Computed values

formula & case & method & remark & wave number (harmonic) [cm^-1] \\
\hline
α-cristobalite SiO₂(101) slab bearing 4.9 single silanols (≡Si-OH) per square nanometer of surface & band of the O-H stretch of weakly hydrogen-bonded OH bonded to Si (the lower in wavenumber of 2 such; one mode per cell) at the reacting site after the step O-MoOCl3* + H → O-MoOCl2* + HCl (earlier: MoOCl4 binds at O-H and loses Cl as HCl), computational cell 1.6 nm² in area & rev-vdW-DF2 & such values missed their lab check in r2SCAN+rVV10; the product may have lower forms & 3515 \\